DFT results

When the (100) facet of Na2MgCl4 (space group Pbam, #55) (17.2 Å film) is calculated with PBEsol+D3, the electron affinity is 2.4 eV.
We ran SevenNet-0 (machine-learned potential) on NiAgCu2Al2 (space group P4mm, #99) and found that its volume is 13 Å³/atom.
When the (10-10) facet of Hf2ZrCN2 (space group P-3m1, #164) (8.4 Å film) is calculated with DFT (r2SCAN) (remark: doubtful: it includes the strain energy of another functional's geometry), the surface energy is 2.8 J/m2.
When HfReSi (space group P-62m, #189) is calculated with MACE-MPA-0 (machine-learned potential), the volume is 16 Å³/atom.